substitutional fluorine impurity (F_O) in low-density (4.75 g cm⁻³) amorphous InGaZnO4, O site, original bond lengths Ga–O 1.88 Å, Zn–O 2.01 Å, In–O 2.26 and 2.45 Å by hybrid DFT (HSE06) (remark: a learned potential made the glass; not checked against measurements; one site in one model) => transition level below conduction band (+1/-1) -0.04 eV